Calculated properties

reaction [MgF(H2O)5]⁺(aq) ⇌ [MgF(OH)(H2O)4](aq) + H⁺(aq) by r2SCAN-D4/SMD//B3LYP-D4 with no outer waters and a literature proton hydration energy (remark: the same calculation in ωB97M-V/SMD missed its lab check; the method's mean absolute error on like measurements is 4.0 log units) → pKa at 25 °C 15.0
loss of H⁺ and H2O from [Fe(C6H6O7)(H2O)4]⁺ to give [Fe(C6H5O7)(H2O)3] in water, ligand, in any protonation state: citrate by ωB97M-V/C-PCM//B3LYP-D4 with no outer waters and a literature proton hydration energy (remark: the same calculation in ωB97M-V/SMD missed its lab check) → pKa at 25 °C -3.9
aqueous-phase deprotonation reaction [Ga(H2PO4)(H2O)5]²⁺ → [Ga(H2PO4)(OH)(H2O)4]⁺ + H⁺, ligand, in any protonation state: phosphate by ωB97M-V/C-PCM//B3LYP-D4 with no outer waters and a literature proton hydration energy (remark: the same calculation in ωB97M-V/SMD missed its lab check) → pKa at 25 °C -7.5
reaction [SeO2(OH)]⁻(aq) ⇌ [SeO3]²⁻(aq) + H⁺(aq) by ωB97M-V/SMD//B3LYP-D4 with 12 explicit outer waters (remark: this method missed its lab check; the method's mean absolute error on like measurements is 1.6 log units) → pKa at 25 °C 8.5, standard Gibbs energy of reaction at 25 °C 48.3 kJ/mol
aqueous equilibrium [VOF3(OH)(H2O)]⁻ ⇌ [VO2F3]²⁻ + H2O + H⁺ by ωB97M-V/C-PCM//B3LYP-D4 with no outer waters and a literature proton hydration energy (remark: the same calculation in ωB97M-V/SMD missed its lab check) → pKa at 25 °C 7.0
acid–base equilibrium [Ru(NH3)2(H2O)4]³⁺ ⇌ H⁺ + [Ru(NH3)2(OH)(H2O)3]²⁺ in aqueous medium by r2SCAN-D4/SMD//B3LYP-D4 with no outer waters and a literature proton hydration energy (remark: the same calculation in ωB97M-V/SMD missed its lab check; the method's mean absolute error on like measurements is 4.0 log units) → pKa at 25 °C -5.7
aqueous-phase deprotonation reaction [Al(C2HO4)(H2O)4]²⁺ → [Al(C2O4)(H2O)4]⁺ + H⁺, ligand, in any protonation state: oxalate by PBE0-D3(BJ)/SMD//B3LYP-D4 with 12 explicit outer waters (remark: the same calculation in ωB97M-V/SMD missed its lab check; the method's mean absolute error on like measurements is 2.2 log units) → pKa at 25 °C -7.0
reaction [VOF4(H2O)]⁻(aq) ⇌ [VOF4(OH)]²⁻(aq) + H⁺(aq) by ωB97M-V/C-PCM//B3LYP-D4 with no outer waters and a literature proton hydration energy (remark: the same calculation in ωB97M-V/SMD missed its lab check) → pKa at 25 °C 13.8
aqueous hydrolysis step [Si(C6H4O2)2(OH)]⁻ + H2O → [Si(C6H4O2)2(OH)2]²⁻ + H⁺, ligand, in any protonation state: catecholate by ωB97M-V/C-PCM//B3LYP-D4 with no outer waters and a literature proton hydration energy (remark: the same calculation in ωB97M-V/SMD missed its lab check) → pKa at 25 °C 16.6
reaction [As(OH)2(H2O)]⁺(aq) ⇌ [As(OH)3](aq) + H⁺(aq) by DLPNO-CCSD(T)/CBS//B3LYP-D4 plus ωB97M-V/SMD solvation with no outer waters and a literature proton hydration energy (remark: the same calculation in ωB97M-V/SMD missed its lab check; the method's mean absolute error on like measurements is 4.4 log units) → pKa at 25 °C -9.0
reaction [Zn(C2H8N2)(H2O)4]²⁺ ⇌ [Zn(C2H8N2)(OH)(H2O)2]⁺ + H2O + H⁺ in aqueous solution, ligand, in any protonation state: ethylenediamine by ωB97M-V/SMD//B3LYP-D4 with no outer waters and a literature proton hydration energy (remark: this method missed its lab check; the method's mean absolute error on like measurements is 4.1 log units) → pKa at 25 °C 6.8, standard Gibbs energy of reaction at 25 °C 38.5 kJ/mol
ionization of [HfF(OH)3(H2O)2] in water to its conjugate base [HfF(OH)4(H2O)]⁻ and H⁺ by LC-ωPBE-D3(BJ)/SMD//B3LYP-D4 with no outer waters and a literature proton hydration energy (remark: the same calculation in ωB97M-V/SMD missed its lab check; the method's mean absolute error on like measurements is 4.1 log units) → pKa at 25 °C 9.5
ionization of aqueous H2SO3 to HSO3⁻ and H⁺, ligand, in any protonation state: sulfite by PBE0-D3(BJ)/SMD//B3LYP-D4 with 12 explicit outer waters (remark: the method's mean absolute error on like measurements is 1.6 log units) → pKa at 25 °C -0.8
aqueous equilibrium [RuF5(H2O)]²⁻ ⇌ [RuF5(OH)]³⁻ + H⁺ by ωB97M-V/SMD//B3LYP-D4 with 12 explicit outer waters (remark: this method missed its lab check; the method's mean absolute error on like measurements is 1.6 log units) → pKa at 25 °C 10.5, standard Gibbs energy of reaction at 25 °C 60.0 kJ/mol
aqueous-phase deprotonation reaction [Pd(C6H5N3)(H2O)3]²⁺ → [Pd(C6H4N3)(H2O)3]⁺ + H⁺, ligand, in any protonation state: benzotriazole by r2SCAN-D4/SMD//B3LYP-D4 with 12 explicit outer waters (remark: the same calculation in ωB97M-V/SMD missed its lab check; the method's mean absolute error on like measurements is 2.6 log units) → pKa at 25 °C 2.4
the aqueous equilibrium C6H20N4²⁺ ⇌ C6H19N4⁺ + H⁺, ligand, in any protonation state: triethylenetetramine by r2SCAN-D4/SMD//B3LYP-D4 with no outer waters and a literature proton hydration energy (remark: the same calculation in ωB97M-V/SMD missed its lab check; the method's mean absolute error on like measurements is 3.4 log units) → pKa at 25 °C 8.2
the aqueous equilibrium [Pd(OH)5(H2O)]⁻ ⇌ [Pd(OH)6]²⁻ + H⁺ by DLPNO-CCSD(T)/CBS//B3LYP-D4 plus ωB97M-V/SMD solvation with no outer waters and a literature proton hydration energy (remark: the same calculation in ωB97M-V/SMD missed its lab check; the method's mean absolute error on like measurements is 4.4 log units) → pKa at 25 °C 11.5
loss of H⁺ and H2O from [Cu(C2H7O7P2)(H2O)4]⁺ to give [Cu(C2H6O7P2)(H2O)3] in water, ligand, in any protonation state: 1-hydroxyethane-1,1-diphosphonate by ωB97M-V/SMD//B3LYP-D4 with 12 explicit outer waters (remark: this method missed its lab check; the method's mean absolute error on like measurements is 1.6 log units; a structure keeps a stray imaginary mode) → pKa at 25 °C -1.8, standard Gibbs energy of reaction at 25 °C -10.5 kJ/mol
reaction [WO(O2)(OH)2(H2O)2] ⇌ [WO2(O2)(OH)]⁻ + 2 H2O + H⁺ in aqueous solution, ligand, in any protonation state: peroxide by PBE0-D3(BJ)/SMD//B3LYP-D4 with no outer waters and a literature proton hydration energy (remark: the same calculation in ωB97M-V/SMD missed its lab check; the method's mean absolute error on like measurements is 4.1 log units) → pKa at 25 °C -2.0
reaction [VO2(OH)2]⁻(aq) ⇌ [VO3(OH)]²⁻(aq) + H⁺(aq) by r2SCAN-D4/SMD//B3LYP-D4 with 12 explicit outer waters (remark: the same calculation in ωB97M-V/SMD missed its lab check; the method's mean absolute error on like measurements is 2.6 log units) → pKa at 25 °C 5.8
the aqueous equilibrium [Cu(NO3)(H2O)3] ⇌ [Cu(NO3)(OH)]⁻ + 2 H2O + H⁺, ligand, in any protonation state: nitrate by r2SCAN-D4/SMD//B3LYP-D4 with no outer waters and a literature proton hydration energy (remark: the same calculation in ωB97M-V/SMD missed its lab check; the method's mean absolute error on like measurements is 4.0 log units) → pKa at 25 °C 5.3
aqueous-phase deprotonation reaction [Sn(OH)2(H2O)4]²⁺ → [Sn(OH)3(H2O)3]⁺ + H⁺ by ωB97M-V/C-PCM//B3LYP-D4 with no outer waters and a literature proton hydration energy (remark: the same calculation in ωB97M-V/SMD missed its lab check) → pKa at 25 °C -12.7
the aqueous equilibrium HCO3⁻ ⇌ CO3²⁻ + H⁺, ligand, in any protonation state: carbonate by LC-ωPBE-D3(BJ)/SMD//B3LYP-D4 with no outer waters and a literature proton hydration energy (remark: the same calculation in ωB97M-V/SMD missed its lab check; the method's mean absolute error on like measurements is 3.8 log units) → pKa at 25 °C 20.0
reaction [Zn(C2H7O7P2)(H2O)4]⁺(aq) ⇌ [Zn(C2H6O7P2)(H2O)4](aq) + H⁺(aq), ligand, in any protonation state: 1-hydroxyethane-1,1-diphosphonate by ωB97M-V/C-PCM//B3LYP-D4 with no outer waters and a literature proton hydration energy (remark: the same calculation in ωB97M-V/SMD missed its lab check) → pKa at 25 °C -1.9
reaction [TeOF4(OH)]⁻(aq) ⇌ [TeO2F4]²⁻(aq) + H⁺(aq) by r2SCAN-D4/SMD//B3LYP-D4 with 12 explicit outer waters (remark: the same calculation in ωB97M-V/SMD missed its lab check; the method's mean absolute error on like measurements is 2.6 log units) → pKa at 25 °C 4.6
loss of H⁺ and 2 H2O from [Ag(C3H4N2)(H2O)3]⁺ in water to give [Ag(C3H4N2)(OH)], ligand, in any protonation state: pyrazole by DLPNO-CCSD(T)/CBS//B3LYP-D4 plus ωB97M-V/SMD solvation with no outer waters and a literature proton hydration energy (remark: the same calculation in ωB97M-V/SMD missed its lab check; the method's mean absolute error on like measurements is 4.4 log units) → pKa at 25 °C 6.7
loss of H⁺ and 2 H2O from [Ag(NH2OH)(H2O)3]⁺ in water to give [Ag(NH2OH)(OH)], ligand, in any protonation state: hydroxylamine by LC-ωPBE-D3(BJ)/SMD//B3LYP-D4 with no outer waters and a literature proton hydration energy (remark: the same calculation in ωB97M-V/SMD missed its lab check; the method's mean absolute error on like measurements is 4.1 log units) → pKa at 25 °C 10.1
reaction [BF(OH)3]⁻(aq) ⇌ [BOF(OH)2]²⁻(aq) + H⁺(aq) by PBE0-D3(BJ)/SMD//B3LYP-D4 with no outer waters and a literature proton hydration energy (remark: the same calculation in ωB97M-V/SMD missed its lab check; the method's mean absolute error on like measurements is 4.1 log units) → pKa at 25 °C 32.0
the aqueous equilibrium [Pd(C3H4N2)(H2O)3]²⁺ ⇌ [Pd(C3H4N2)(OH)(H2O)2]⁺ + H⁺, ligand, in any protonation state: imidazole by LC-ωPBE-D3(BJ)/SMD//B3LYP-D4 with no outer waters and a literature proton hydration energy (remark: the same calculation in ωB97M-V/SMD missed its lab check; the method's mean absolute error on like measurements is 4.1 log units) → pKa at 25 °C 2.0
the aqueous equilibrium [Si(C2H3O2)(OH)3] + H2O ⇌ [Si(C2H3O2)(OH)4]⁻ + H⁺, ligand, in any protonation state: acetate by r2SCAN-D4/SMD//B3LYP-D4 with no outer waters and a literature proton hydration energy (remark: the same calculation in ωB97M-V/SMD missed its lab check; the method's mean absolute error on like measurements is 4.0 log units) → pKa at 25 °C 8.6
ionization of [HfCl2(OH)2(H2O)2] in water to its conjugate base [HfCl2(OH)3(H2O)]⁻ and H⁺ by PBE0-D3(BJ)/SMD//B3LYP-D4 with no outer waters and a literature proton hydration energy (remark: the same calculation in ωB97M-V/SMD missed its lab check; the method's mean absolute error on like measurements is 4.1 log units) → pKa at 25 °C 5.1
ionization of [Ti(C6H5O7)(OH)(H2O)2] in water to its conjugate base [Ti(C6H5O7)(OH)2(H2O)]⁻ and H⁺, ligand, in any protonation state: citrate by ωB97M-V/SMD//B3LYP-D4 with 12 explicit outer waters (remark: this method missed its lab check; the method's mean absolute error on like measurements is 1.6 log units) → pKa at 25 °C 4.2, standard Gibbs energy of reaction at 25 °C 23.9 kJ/mol